First-principles data

IOF3 (iodosyl trifluoride) (space group P2_12_12_1) by hybrid DFT (HSE06) => calculated Eg 4.90 eV
In2GeTe (space group I-42d) by HSE06+D3 => calculated Eg 0.65 eV